formula & symmetry & system & theory & remark & ε$_s$ & experiment \\
\hline
bismuth indium sulfide (BiInS$_3$) & P2$_1$/m, monoclinic & +1.6% (010) biaxial strain, out-of-plane dimension fixed & DFT (PBEsol) & - & 37.4 & - \\
magnesium mercury beryllium sulfide (MgHgBeS$_3$) & Imm2, orthorhombic & - & DFT (PBEsol) & - & 12.1 & - \\
Ca$_2$Ta$_2$O$_7$ (calcium pyrotantalate) & Fd$\bar{3}$m, cubic & at 2.5 gigapascals & r2SCAN meta-GGA & - & 55.4 & Ca2Ta2O7 (monoclinic weberite polytype) at ambient pressure: static permittivity = 22.6 (ceramic, microwave frequency, corrected for porosity) \\
lithium cadmium gallium telluride (LiCd$_2$GaTe$_4$) & I$\bar{4}$2m, tetragonal & at 1.5 gigapascals & r2SCAN meta-GGA & - & 9.7 & - \\
Lu$_2$OSeF$_2$ & R$\bar{3}$m, rhombohedral & (11$\bar{2}$0) in-plane biaxial strain of +1% & r2SCAN meta-GGA & - & 15.7 & - \\
magnesium cadmium zinc selenide (Mg$_2$CdZnSe$_4$) & P$\bar{4}$m2, tetragonal & (110) in-plane biaxial strain of +1% & DFT (PBEsol) & - & 8.9 & - \\
calcium cadmium oxide (Ca$_3$CdO$_4$) & Pmmm, orthorhombic & (001) in-plane biaxial strain of -1.5% & DFT (PBEsol) & - & 15.6 & - \\
calcium indium lead bromide (CaIn$_2$PbBr$_6$) & R3, rhombohedral & - & DFT (PBEsol) & - & 14.4 & - \\
Be2Zn2Se3S & Cm & - & r2SCAN+D3(BJ) & - & 8.4 & - \\
cesium silver chloride (CsAg$_2$Cl$_3$) & Immm, orthorhombic & keeping the RbAg$_2$Cl$_3$ lattice & DFT (PBEsol) & - & 8.2 & - \\
calcium tin fluoride (CaSnF$_6$) & Fm$\bar{3}$m, cubic & at 4 gigapascals & r2SCAN meta-GGA & - & 4.5 & - \\
MgGeF$_6$ (magnesium hexafluorogermanate) & Fm$\bar{3}$m, cubic & keeping the MgTiF$_6$ lattice & DFT (PBEsol) & - & 5.3 & - \\
CdSiP$_2$ (cadmium silicon phosphide) & I$\bar{4}$2d, tetragonal & (100) in-plane biaxial strain of -1% & r2SCAN meta-GGA & - & 12.1 & - \\
Mg$_3$SSe$_2$ & P3m1, trigonal & - & r2SCAN+D3(BJ)-ATM & - & 6.6 & - \\
rubidium cesium calcium hydride (RbCsCaH$_4$) & I4mm, tetragonal & - & DFT (PBEsol) & - & 9.5 & - \\
wurtz-stannite Cu$_2$CdSiS$_4$ & - & uniaxial strain ε = -0.75% along [010] & r2SCAN meta-GGA & - & 9.2 & - \\
MgAl2O4 spinel & Fd-3m & +2.4% uniaxial strain along [111] & r2SCAN+D3(BJ) & - & 8.0 & unstrained MgAl2O4 (spinel, Fd-3m): static permittivity = 8.4 (single crystal, 298 K, at 1 MHz) \\
Li$_2$MgGeTe$_4$ & I$\bar{4}$, tetragonal & (001) in-plane biaxial strain of +1% & DFT (PBEsol) & - & 9.4 & - \\
SrO$_2$ (strontium peroxide) & Cmcm, orthorhombic & +2% (001) biaxial strain, out-of-plane dimension fixed & r2SCAN meta-GGA & - & 6.8 & - \\
YOH & R-3m & - & r2SCAN meta-GGA & - & 13.8 & - \\
rubidium palladium telluride (Rb$_2$PdTe$_2$) & Immm, orthorhombic & - & r2SCAN meta-GGA & doubtful & 9.8 & - \\
chalcopyrite CuBSe2 & I-42d & +1.5% biaxial strain in the (001) plane & DFT (PBEsol) & doubtful & 10.9 & - \\
Rb2AgSb & Cmcm & - & r2SCAN meta-GGA & - & 10.3 & - \\
MgCd2O3 & Cc & - & r2SCAN meta-GGA & doubtful & 8.7 & - \\
Ba$_4$SiGeO$_4$Se$_4$ & Pm, monoclinic & - & r2SCAN meta-GGA & - & 11.7 & - \\
Mg6SO3Se2 & P1 & +3% biaxial strain in the (100) plane & r2SCAN meta-GGA & - & 8.7 & - \\
sodium lithium indium chloride (Na$_2$LiInCl$_6$) & R3, rhombohedral & - & DFT (PBEsol) & - & 6.3 & - \\
magnesium cadmium zinc sulfide (MgCdZn$_2$S$_4$) & Amm2, orthorhombic & - & r2SCAN+D3(BJ)-ATM & - & 8.0 & - \\
Sc2HfO5 & Cmcm & - & DFT (PBEsol) & - & 13.5 & - \\
cesium sodium magnesium antimonide (CsNaMg$_2$Sb$_2$) & P4mm, tetragonal & - & r2SCAN meta-GGA & - & 11.9 & - \\
B$_3$P$_2$Sb & Imm2, orthorhombic & - & DFT (PBEsol) & doubtful & 10.9 & - \\
CsPdO$_6$Br & P312, trigonal & - & r2SCAN+D3(BJ)-ATM & - & 8.4 & - \\